HSE06 on r2SCAN+rVV10 geometries predicts that a 6L WSe2 stack with AbA BcB CaC BcB CaC BcB stacking (atomic planes listed from the bottom, A/B/C for anions and a/b/c for cations) (remark: not checked against measurements) has a valence band maximum relative to the vacuum above (at Γ) of -5.204 eV, a share of the valence band maximum on layer 1 from the bottom of 2 %, a share of the valence band maximum on layer 2 from the bottom of 14 %, a share of the valence band maximum on layer 3 from the bottom of 31 %, a share of the valence band maximum on layer 4 from the bottom of 30 % and a share of the valence band maximum on layer 5 from the bottom of 20 %.

rev-vdW-DF2 predicts that a bilayer of GaSe-type Ga2SSe (S-Ga-Ga-Se from the bottom) on ZrS2 in AbC BaaB stacking (atomic planes listed from the bottom, A/B/C for anions, layers strained to share one in-plane unit cell) (remark: not checked against measurements) has a valence band maximum relative to the vacuum above of -6.000 eV and a conduction band minimum relative to the vacuum above of -5.245 eV.

r2SCAN+rVV10 gives a bilayer of GaSe-type Ga2SSe (S-Ga-Ga-Se from the bottom) on GaSe in AbbA BccB stacking (sites lettered from the bottom, anions in capitals, strained to a common lattice) (remark: not checked against measurements) a valence band maximum relative to the vacuum above (at 0.14 of the way from Γ to K) of -5.680 eV, a share of the valence band maximum on layer 1 from the bottom of 61 %, a share of the valence band maximum on layer 2 from the bottom of 39 %, a conduction band minimum relative to the vacuum above (at Γ) of -3.652 eV, a share of the conduction band minimum on layer 1 from the bottom of 8 % and a share of the conduction band minimum on layer 2 from the bottom of 92 %.

HSE06 on r2SCAN+rVV10 geometries gives a CuYP2S6 monolayer isostructural with monolayer CuInP2S6 (upward-pointing dipole, relaxed from a polar starting structure) (remark: not checked against measurements; another form is lower than the polar one) a valence band maximum relative to the vacuum above (at Γ) of -6.827 eV and a conduction band minimum relative to the vacuum above (at K) of -3.670 eV.

r2SCAN+rVV10 predicts that a CuBiP2Se6 monolayer isostructural with monolayer CuInP2S6 (upward-pointing dipole, relaxed from a polar starting structure) (remark: not checked against measurements; another form is lower than the polar one) has a valence band maximum relative to the vacuum above (at 0.50 of the way from Γ to M) of -5.690 eV and a conduction band minimum relative to the vacuum above (at Γ) of -3.988 eV.

rev-vdW-DF2 gives a bilayer of GaSe-type Ga2SSe (Se-Ga-Ga-S from the bottom) on GaS in AbbA BaaB stacking (atomic planes listed from the bottom, A/B/C for anions, layers strained to share one in-plane unit cell) (remark: not checked against measurements) a valence band maximum relative to the vacuum above of -6.204 eV and a conduction band minimum relative to the vacuum above of -4.456 eV.

optB86b-vdW predicts that parallel bilayer GaS with AbbA BccB stacking (under +2% biaxial strain, stacking listed bottom to top, anions in uppercase) (remark: not checked against measurements) has a valence band maximum relative to the vacuum above of -6.023 eV and a conduction band minimum relative to the vacuum above of -4.348 eV.

r2SCAN+rVV10 predicts that the AbbA CbA-stacked SnSSe/GaSe heterobilayer with SnSSe on top (S-Sn-Se from the bottom) (atomic planes listed from the bottom, A/B/C for anions, layers strained to share one in-plane unit cell) (remark: not checked against measurements) has a valence band maximum relative to the vacuum above (at 0.21 of the way from Γ to K) of -5.755 eV, a share of the valence band maximum on layer 1 from the bottom of 91 %, a share of the valence band maximum on layer 2 from the bottom of 9 %, a conduction band minimum relative to the vacuum above (at M) of -5.082 eV, a share of the conduction band minimum on layer 1 from the bottom of 3 % and a share of the conduction band minimum on layer 2 from the bottom of 97 %.

LDA gives a bilayer of GaSe-type GaInSe2 (Se-Ga-In-Se from the bottom) on GaSe-type GaInSe2 (Se-In-Ga-Se from the bottom) in AbbA CbbC stacking (sites lettered from the bottom, anions in capitals) (remark: not checked against measurements) a valence band maximum relative to the vacuum above of -5.803 eV and a conduction band minimum relative to the vacuum above of -4.778 eV.

HSE06 on r2SCAN+rVV10 geometries predicts that a bilayer of GaSe-type GaInSe2 (Se-In-Ga-Se from the bottom) on SnSe2 in AbC AbbA stacking (sites lettered from the bottom, anions in capitals, strained to a common lattice) (remark: not checked against measurements) has a valence band maximum relative to the vacuum above (at 0.25 of the way from Γ to K) of -6.146 eV, a share of the valence band maximum on layer 1 from the bottom of 24 %, a share of the valence band maximum on layer 2 from the bottom of 76 %, a conduction band minimum relative to the vacuum above (at M) of -4.804 eV, a share of the conduction band minimum on layer 1 from the bottom of 97 % and a share of the conduction band minimum on layer 2 from the bottom of 3 %.

r2SCAN+rVV10 predicts that PtSSe on SnS2 with the Se plane at the interface (Se-Pt-S upward), AbC BcA stacking (atomic planes listed from the bottom, A/B/C for anions, layers strained to share one in-plane unit cell) (remark: not checked against measurements) has a valence band maximum relative to the vacuum above (at 0.41 of the way from Γ to K) of -6.652 eV, a share of the valence band maximum on layer 1 from the bottom of 2 %, a share of the valence band maximum on layer 2 from the bottom of 98 %, a conduction band minimum relative to the vacuum above (at M) of -5.869 eV, a share of the conduction band minimum on layer 1 from the bottom of 98 % and a share of the conduction band minimum on layer 2 from the bottom of 2 %.

LDA gives a bilayer of SnSSe (Se-Sn-S from the bottom) on SnS2 in AbC AcB stacking (atomic planes listed from the bottom, A/B/C for anions, layers strained to share one in-plane unit cell) (remark: not checked against measurements) a valence band maximum relative to the vacuum above of -6.310 eV and a conduction band minimum relative to the vacuum above of -5.701 eV.

LDA gives a parallel bilayer of CdI2-type ZnBr2 on ZrSe2 in AbC BcA stacking (sites lettered from the bottom, anions in capitals, strained to a common lattice) (remark: not checked against measurements; rough, as the gap is nearly or fully closed) a valence band maximum relative to the vacuum above of -5.519 eV and a conduction band minimum relative to the vacuum above of -5.375 eV.

r2SCAN+rVV10 predicts that AlSe/HfSe2 bilayer with AlSe in the GaSe structure on top, parallel, AbC AbbA stacking (atomic planes listed from the bottom, A/B/C for anions, layers strained to share one in-plane unit cell) (remark: not checked against measurements) has a valence band maximum relative to the vacuum above (at Γ) of -5.817 eV, a share of the valence band maximum on layer 1 from the bottom of 100 %, a share of the valence band maximum on layer 2 from the bottom of 0.00 %, a conduction band minimum relative to the vacuum above (at M) of -4.899 eV, a share of the conduction band minimum on layer 1 from the bottom of 99 % and a share of the conduction band minimum on layer 2 from the bottom of 1 %.

rev-vdW-DF2 with spin-orbit coupling predicts that a bilayer of GaSe-type GaInSe2 (Se-In-Ga-Se from the bottom) on ZrSe2 in AbC AbbA stacking (sites lettered from the bottom, anions in capitals, strained to a common lattice) (remark: not checked against measurements) has a valence band maximum relative to the vacuum above (at Γ) of -5.456 eV, a share of the valence band maximum on layer 1 from the bottom of 94 %, a share of the valence band maximum on layer 2 from the bottom of 6 %, a conduction band minimum relative to the vacuum above (at M) of -5.016 eV, a share of the conduction band minimum on layer 1 from the bottom of 98 % and a share of the conduction band minimum on layer 2 from the bottom of 2 %.

r2SCAN+rVV10 gives a bilayer of MoSiGeN4 (N-Si-N-Mo-N-Ge-N from the bottom) on MoSiGeN4 (N-Ge-N-Mo-N-Si-N from the bottom) in AbBcBbA CbBaBbC stacking (atomic planes listed from the bottom, A/B/C for anions and a/b/c for cations) (remark: not checked against measurements) a valence band maximum relative to the vacuum above (at Γ) of -5.785 eV, a share of the valence band maximum on layer 1 from the bottom of 50 %, a share of the valence band maximum on layer 2 from the bottom of 50 %, a conduction band minimum relative to the vacuum above (at K) of -4.335 eV, a share of the conduction band minimum on layer 1 from the bottom of 50 % and a share of the conduction band minimum on layer 2 from the bottom of 50 %.